Simulation summary

crystal, space group, system, functional, remark, result
SrTiO3-based perovskite alloy with 1 La on the Sr sublattice and 1 Al on the Ti sublattice per 4 formula units, -, "lowest arrangement found, (001) film clamped to the lattice of SrRuO3, space group P1, pseudocubic axes a ≤ b", PBEsol, not checked against measurements; for one orientation of the dopants, length of lattice vector a 3.900 angstrom; b lattice parameter 3.900 angstrom; lattice parameter c 3.840 angstrom; V/f.u. 58.40 Å³; average bond angle at anions shared by neighboring octahedra 168.8 °; greatest deviation of any interaxial angle from 90° 0.2 °
electron-induced heterolysis LaI2(OH) → LaI2⁺ + OH⁻ in the gas phase, -, -, r²SCAN-D4//ωB97X-D3(BJ), not checked against measurements, thermochemical reaction threshold ΔE(0 K) 9.70 eV
TaC, Fm-3m, "vacancy-mediated migration of Pt, substitutional on the C site, paired with V_C", optB86b-vdW on r²SCAN geometries, the same calculation in r2SCAN missed its lab check, diffusion activation energy at constant vacancy concentration 3.24 eV
isolated slab with 10 metal-atom layers built from bulk P42/nmc Hf0.5Zr0.5O2 in the (100) orientation, -, "indices based on a 3.6 × 3.6 × 5.2 Å unit cell, layered Hf/Zr ordering, bare surfaces", r²SCAN+rVV10, not checked against measurements; it may have no barrier to the lower form; only metastable; the k-mesh can miss a band edge, mean IE of the two faces 6.16 eV; electron affinity averaged over both surfaces 2.47 eV; computed E_gap (counting any surface states) 3.69 eV
gas-phase reaction PMe2(OEt) → PMe2 + OEt, -, -, r²SCAN-D4//PBE0-D3(BJ), not checked against measurements, reaction enthalpy for bond cleavage at 298 K 321.2 kJ mol⁻¹
a-HfO2 with 6.7 F/nm², -, "ligand transfer F* + Hacac → acac* + HF, which hands acac to a top Hf atom (originally bonded to 5 F and 1 O), 1.19 nm² surface cell", r²SCAN+rVV10, "this method missed its lab check on barriers; a higher saddle may lie on the way; one patch of a glass that a learned potential made; the barrier may be largely the molecule's release from another site; the product has a lower form; the saddle may be that of another motion; the surface is metastable, as it has a lower form", "maximum energy climb along the path through desorption, from any state to a later one 2.09 eV"
the gas-phase dissociative ionization e⁻ + SiMe2(NiPr2) → SiMe2⁺ + NiPr2 + 2 e⁻, -, -, r²SCAN-D4//ωB97X-D3(BJ), not checked against measurements, thermochemical reaction threshold ΔE(0 K) 10.31 eV
Ta-doped 2H-WS2 (P63/mmc) with 2% of W sites substituted (3.7×10²⁰ cm⁻³), -, "layered bulk crystal, periodic neutral dopants, pristine r2SCAN+rVV10 cell, no SOC", LAK on r²SCAN+rVV10 geometries, not checked against measurements, "VBM position above E_F in the charged, jellium-compensated undoped cell with the same hole count 0.277 eV"
La2C2Cl, C2/c, "structure optimized with r2SCAN, axes chosen so that a > c > b", r²SCAN + SOC + Boltzmann transport with a constant mean free path, "the same calculation in r2SCAN missed its lab check; the mean Hall coefficient's sign depends on the scattering that is assumed; so anisotropic that a polycrystal's value can lie far from the mean; numerically unsure, as it hardly conducts in one direction", "low-field ordinary Hall constant at 295 K, averaged over field directions (positive if hole-like) 17.8 ×10⁻¹⁰ m³/C"
a-InGaZnO4 model prepared by cooling at 3 K/ps, -, "O atom (bonded to 2 Ga and 1 Zn; 3.80 Å from the defect) at interstitial H (charge +1; as a hydroxyl; nearest metals Zn at 2.4 Å, In at 2.6 Å, In at 2.7 Å, In at 2.8 Å and In at 2.8 Å)", HSE06 on r²SCAN geometries, "such values missed their lab check; a learned potential made the glass; the sign means little, as η is near 1", oxygen-17 quadrupolar coupling C_Q 2.70 MHz
perovskite compound SrTiO3, -, "stress-free, space group Cc, pseudocubic axes a ≤ b ≤ c, single domain at 0 K and fixed strain", r²SCAN+rVV10 with PBEsol's Born charges and ε∞, "this method missed its lab check; functionals disagree on whether it's polar; the soft mode is very sensitive to the pseudopotentials; seems to include a switch that may be irreversible; the cell is polar, so this may be a frozen ferroelectric's response; its symmetry isn't settled; omits the quantum motion that keeps real SrTiO3 non-polar", "differential permittivity along a averaged over fields from −1 to +1 MV/cm 239; P(1 MV/cm) − P(0) along a in the stiffer sense 12.93 μC cm⁻²; W_st (1 MV/cm, E ∥ a, stiffer sense) 4.84 J/cm³; ΔP_a at E = 1 MV/cm (softer polarity) 29.14 μC cm⁻²; energy stored per unit volume at 1 MV/cm along a, in the more easily polarised sense 5.00 J/cm³"
pair of neutral Rb and In atoms in vacuum, -, "lowest-lying state found, classical elastic scattering, repulsive part of the interaction, vs. relative kinetic energy", scalar-relativistic Hartree-Fock, not checked against measurements, diffusion cross-section Q⁽¹⁾ at E = 100 eV 5.28 Å²; diffusion cross-section Q⁽¹⁾ at E = 300 eV 3.22 Å²; diffusion cross-section Q⁽¹⁾ at E = 1000 eV 1.80 Å²; diffusion cross-section Q⁽¹⁾ at E = 3000 eV 0.939 Å²